We ran optB88-vdW//rev-vdW-DF2 on a CHC adsorbate layer on Si-terminated PtSi(011), indexed with b < a < c (supercell area of 1.58 nm²) (remark: not checked against measurements; the surface itself rearranges) and found that its mean formation energy per adsorbate at 7.6 per nm², against CH4(g) and H2(g) is 3.75 eV, its mean formation energy per adsorbate at 10.1 per nm², against CH4(g) and H2(g) is 3.96 eV and its mean formation energy per adsorbate at 10.8 per nm², against CH4(g) and H2(g) is 3.99 eV.
When Al2Ca (Fd-3m) is calculated with RPBE (remark: not checked against measurements), the Schottky formation energy per f.u. (isolated vacancies) is 3.73 eV, the exchange antisite (A_B + B_A) formation energy, defects far apart is 2.88 eV, the formation energy of an Al Frenkel pair (isolated vacancy and interstitial) is 3.96 eV and the formation energy of an Ca Frenkel pair (isolated vacancy and interstitial) is 6.22 eV.
When electron-impact dissociative attachment of ZrF(OH)3 gas forming Zr(OH)3 and F⁻ is calculated with CCSD(T)//ωB97X-D3(BJ) (remark: not checked against measurements), the minimum energy thermochemically required for the reaction at 0 K is 3.36 eV.
We ran DD-RSH-CAM on Cr on La's site in hexagonal La2O3 (P-3m1) (remark: this method missed its lab check on levels) and found that its emission FWHM at 300 K for electron capture in charge state +1 is 0.96 eV.
When the reaction Ni(tmeda)* → Ni(CH3N(CH3)CH2CHN(CH3)CH3)* + H* on Si-terminated NiSi2(111) (tmeda: tetramethylethylenediamine) is calculated with optB88-vdW//rev-vdW-DF2 (remark: the same calculation in rev-vdW-DF2 missed its lab check), the forward barrier E_a,fwd, referenced to the adsorbed reactant is 1.39 eV.
When the (0001) I3 (T2) stacking fault in BeO (P6_3mc, No. 186) (image separation of 52 Å) is calculated with r2SCAN (remark: not checked against measurements), the calculated band-gap shrinkage is 0.061 eV, the valence band maximum relative to that of the perfect crystal is 0.023 eV and the CBM shift relative to the perfect crystal is -0.038 eV.
When the gas-phase dissociative electron attachment e⁻ + PCl2(OSiMe3) → PCl(OSiMe3) + Cl⁻ is calculated with B2GP-PLYP-D3(BJ)//ωB97X-D3(BJ) (remark: not checked against measurements), the minimum energy thermochemically required for the reaction at 0 K is -0.07 eV.
When the silicon (111) surface, fully chlorine-terminated with one Cl per top Si atom, after adsorbing 6.9 Cl per nm² (1.15 nm² supercell) is calculated with HSE06//r²SCAN+rVV10 (remark: a rebuilt layer, which a real surface needn't reach; r2SCAN+rVV10 missed its lab check on level shifts), the valence band maximum of the slab's upper half relative to vacuum is -6.52 eV and the vacuum-referenced CBM projected on the upper half of the slab is -4.85 eV.
We ran HSE06 on tin–nitrogen-vacancy complex, with tin on the boron sublattice, in a free-standing hexagonal BN monolayer and found that its equilibrium charge state at midgap is 0.00 e, its most positive stable charge state is 1 e and its lowest accessible stable charge state q is -1 e.
We ran transition-state theory on ωB97M-V//r²SCAN+rVV10 on the reaction SiH3CH3(g) → SiH2CH3* + H* (dissociative adsorption) at two neighbouring atoms of a step's edge (bare Si and bare Si) on H-covered 4H-SiC(000-1) with bilayer steps, apart from the reacting sites (2.62 nm² supercell) (remark: r2SCAN+rVV10 missed its lab check on barriers; a barrierless path may exist; a spin crossing wasn't calculated; a structure isn't fully relaxed; its electronic state is in doubt) and found that its base-10 logarithm of the per-site rate (s⁻¹, per free site) of barrier crossing from the gas at 1 Torr and 1100 °C is 3.0, its base-10 logarithm of the per-site rate (s⁻¹, per free site) of barrier crossing from the gas at 1 Torr and 1350 °C is 3.0 and its base-10 logarithm of the per-site rate (s⁻¹, per free site) of barrier crossing from the gas at 1 Torr and 1600 °C is 3.1.
We ran r2SCAN on the nearest metal to an H on metal at interstitial H (charge -1) in a-In–Ga–Zn–O with cation ratio In:Ga:Zn = 10:1:1 (remark: such values missed their lab check, which had only other elements; a learned potential made the glass; some sites include a lasting rearrangement of the glass; most sites probably have a lower form) and found that its 14-site mean of the magnitude of C_Q = eQV_zz/h for In-115 where the atom in question is In is 255 MHz, its smallest absolute ¹¹⁵In quadrupole coupling constant C_Q among 14 sites where the atom is In is 179 MHz, its magnitude of the ¹¹⁵In NQCC C_Q, highest of 14 In-occupied sites is 384 MHz, its ¹¹⁵In NQCC (C_Q) magnitude scatter (1σ, N = 14 In sites) is 61 MHz, its size of the quadrupole coupling C_Q of ¹¹⁵In (mean over the 4 sites where it's bonded to 4 O and 1 H) is 290 MHz and its size of the quadrupole coupling C_Q of ¹¹⁵In (mean over the 10 sites where it's bonded to 5 O and 1 H) is 241 MHz.
When the gas-phase dissociative ionization e⁻ + P(OH)3 → P(OH)2⁺ + OH + 2 e⁻ is calculated with PBE0-D3(BJ)//ωB97X-D3(BJ) (remark: not checked against measurements), the minimum energy thermochemically required for the reaction at 0 K is 11.58 eV.